DFT results

formula  system  functional  shortest bond length from Cu to the ligand's amine N [Å]  longest bond length from Cu to the ligand's amine N [Å]  r(Cu-OH) [Å]  minimum Cu–O(H2O) bond distance [Å]  longest Cu–water bond distance [Å]
aqueous species Cu(C2H8N2)(OH)(H2O)2⁺  square pyramidal, doublet, ligand bound by 2 amine N; ligand, in any protonation state: ethylenediamine  B3LYP-D4/C-PCM with no outer waters  2.039  2.049  1.906  2.104  2.409